Computed values

Calculations on tetragonal ordered Rb0.6Na0.4Br (I4/mmm, no. 139) with GGA-PBE yield a hole mass (harmonic mean over directions) of 1.748 m_e.
With GGA-PBE, we obtain for Hf3TiO8 (P2/m) (+0.5% biaxial strain in the (100) plane) a longest distance from Ti to its first shell of neighbours of 2.035 Å and a strain normal to the (100) plane of -0.607 %.
Calculations on YPbPTe (P4/mmm) with GGA-PBE yield a bulk modulus of 59 GPa.
Calculations on N-phase NaNbO3 with MACE-MPA-0 (machine-learned potential) yield a shear modulus (Hill average) of 40.28 GPa, a Young's modulus (Hill average) of 106.2 GPa, an elastic constant C11 of 179.6 GPa, an elastic constant C12 of 65.71 GPa, an elastic constant C13 of 55.23 GPa and an elastic constant C33 of 166.0 GPa.